First-principles data

Task: estimate the HSE06 hybrid DFT result for Cr incorporated on the Ga sublattice (CrGa) in La3GaO6 (#36).
Answer: ε(−/0) − E_v 3.93 eV, E_c − ε(−/0) 1.55 eV, ε(2−/−) − E_v 4.62 eV and E_c − ε(2−/−) 0.86 eV